Computed values

bare NiAl(110) surface, ordered monolayer of the sulfonic acid C6H6O3S (R-SO3H → RSO3* + ½ H2, R = phenyl) / optB88-vdW on rev-vdW-DF2 geometries (remark: not checked against measurements; a small difference, which magnifies errors) / incremental reaction energy per added molecule (3.46 → 4.33 nm⁻², negative if exothermic) -1.0 eV
bare wurtzite ZnO(10-10), ordered monolayer of the thiol C12H23F3S (R-SH → RS* + H*, R = 12,12,12-trifluorododecyl, H* on a surface anion) / r2SCAN+rVV10 on rev-vdW-DF2 geometries (remark: not checked against measurements; a small difference, which magnifies errors) / incremental reaction energy per added molecule (2.39 → 2.98 nm⁻², negative if exothermic) -3.5 eV / incremental reaction energy per added molecule (2.98 → 3.98 nm⁻², negative if exothermic) -2.8 eV
α-Al2O3 (surface orientation (0001), no adsorbates), ordered monolayer of the carboxylic acid C7HF5O2 (R-COOH → RCOO* + H*, R = pentafluorophenyl, H* on a surface anion) / rev-vdW-DF2 (remark: not checked against measurements; a small difference, which magnifies errors) / incremental reaction energy per added molecule (2.56 → 3.41 nm⁻², negative if exothermic) -3.0 eV
bare rutile TiO2(110), ordered monolayer of the sulfonic acid C4H10O3S (R-SO3H → RSO3* + H*, R = butyl, H* on a surface anion) / BEEF-vdW on rev-vdW-DF2 geometries (remark: not checked against measurements; sensitive to the slab's thickness; a small difference, which magnifies errors) / incremental reaction energy per added molecule (2.61 → 3.49 nm⁻², negative if exothermic) -1.1 eV
bare ZrN(100) surface, ordered monolayer of the amine C4H11N (R-NH2 → RNH2*, R = butyl) / BEEF-vdW on rev-vdW-DF2 geometries (remark: not checked against measurements; a small difference, which magnifies errors) / incremental reaction energy per added molecule (3.18 → 3.82 nm⁻², negative if exothermic) -0.5 eV / incremental reaction energy per added molecule (3.82 → 4.77 nm⁻², negative if exothermic) -1.1 eV
bare MgO(100), ordered monolayer of the amine C10H6F17N (R-NH2 → RNH2*, R = 1H,1H,2H,2H-perfluorodecyl) / BEEF-vdW on rev-vdW-DF2 geometries (remark: not checked against measurements; a small difference, which magnifies errors) / incremental reaction energy per added molecule (2.84 → 3.25 nm⁻², negative if exothermic) -1.0 eV / incremental reaction energy per added molecule (3.25 → 3.79 nm⁻², negative if exothermic) -1.7 eV
bare tetragonal SrTiO3(001), TiO2-ended, ordered monolayer of the carboxylic acid C9H18O2 (R-COOH → RCOO* + H*, R = octyl, H* on a surface anion) / r2SCAN+rVV10 on rev-vdW-DF2 geometries (remark: not checked against measurements; a small difference, which magnifies errors) / incremental reaction energy per added molecule (3.30 → 4.95 nm⁻², negative if exothermic) -1.7 eV
(100) face of bare copper, ordered monolayer of the phosphonic acid C11H26NO3P (R-PO(OH)2 → RPO3H* + ½ H2, R = 11-aminoundecyl) / rev-vdW-DF2 (remark: not checked against measurements; a small difference, which magnifies errors) / incremental reaction energy per added molecule (3.94 → 4.51 nm⁻², negative if exothermic) -3.6 eV
clean monoclinic HfO2(001), ordered monolayer of the thiol C6H5F9S (R-SH → RS* + H*, R = 1H,1H,2H,2H-perfluorohexyl, H* on a surface anion) / r2SCAN+rVV10 on rev-vdW-DF2 geometries (remark: not checked against measurements; the surface may rebuild to a lower form; a small difference, which magnifies errors; at one density or more, includes a rearrangement of the surface) / incremental reaction energy per added molecule (1.90 → 2.53 nm⁻², negative if exothermic) -1.6 eV
bare Ta(110), ordered monolayer of the thiol C7H8S (R-SH → RS* + ½ H2, R = benzyl) / BEEF-vdW on rev-vdW-DF2 geometries (remark: not checked against measurements; a small difference, which magnifies errors; at one density or more, a packing with broken molecules is lower, so the layer may not last; at one density or more, a ring has leant over, and binds through its carbons) / incremental reaction energy per added molecule (3.72 → 4.35 nm⁻², negative if exothermic) -2.1 eV
(111) face of bare silver, ordered monolayer of the amine C12H27N (R-NH2 → RNH2*, R = dodecyl) / optB88-vdW on rev-vdW-DF2 geometries (remark: not checked against measurements; a small difference, which magnifies errors; at one density or more, not every molecule is bonded to the surface) / incremental reaction energy per added molecule (4.63 → 5.56 nm⁻², negative if exothermic) -2.6 eV
bare RuAl(110), ordered monolayer of the alcohol C18H38O (R-OH → RO* + ½ H2, R = octadecyl) / BEEF-vdW on rev-vdW-DF2 geometries (remark: not checked against measurements; r2SCAN+rVV10's magnetism here may be an artefact; a small difference, which magnifies errors) / incremental reaction energy per added molecule (3.19 → 3.99 nm⁻², negative if exothermic) -2.7 eV / incremental reaction energy per added molecule (3.99 → 5.32 nm⁻², negative if exothermic) -0.7 eV
uncovered (110) surface of GeO2 with the rutile structure, ordered monolayer of the phosphonic acid C6H7O3P (R-PO(OH)2 → RPO3H* + H*, R = phenyl, H* on a surface anion) / optB88-vdW on rev-vdW-DF2 geometries (remark: not checked against measurements; sensitive to the slab's thickness; a small difference, which magnifies errors; at one density or more, not every molecule is bonded to the surface; at one density or more, protons moved, so the layer isn't quite the equation's product; at one density or more, a proton has passed between the heads, so the equation gives their average form) / incremental reaction energy per added molecule (3.74 → 4.20 nm⁻², negative if exothermic) -1.3 eV
(0001) face of bare cobalt, ordered monolayer of the phosphonic acid C6H6F9O3P (R-PO(OH)2 → RPO3H* + ½ H2, R = 1H,1H,2H,2H-perfluorohexyl) / rev-vdW-DF2 (remark: not checked against measurements; a small difference, which magnifies errors) / incremental reaction energy per added molecule (2.72 → 3.17 nm⁻², negative if exothermic) -3.1 eV / incremental reaction energy per added molecule (3.17 → 3.81 nm⁻², negative if exothermic) -2.8 eV
(111) face of bare nickel, ordered monolayer of the amine C12H27N (R-NH2 → RNH2*, R = dodecyl) / rev-vdW-DF2 (remark: not checked against measurements; a small difference, which magnifies errors) / incremental reaction energy per added molecule (3.85 → 4.81 nm⁻², negative if exothermic) -1.7 eV / incremental reaction energy per added molecule (4.81 → 5.50 nm⁻², negative if exothermic) -1.1 eV
(111) face of bare iridium, ordered monolayer of the thiol C10H5F17S (R-SH → RS* + ½ H2, R = 1H,1H,2H,2H-perfluorodecyl) / r2SCAN+rVV10 on rev-vdW-DF2 geometries (remark: not checked against measurements; a thicker slab probably binds a little more strongly; a small difference, which magnifies errors) / incremental reaction energy per added molecule (2.24 → 2.62 nm⁻², negative if exothermic) -2.8 eV / incremental reaction energy per added molecule (2.62 → 3.14 nm⁻², negative if exothermic) -2.5 eV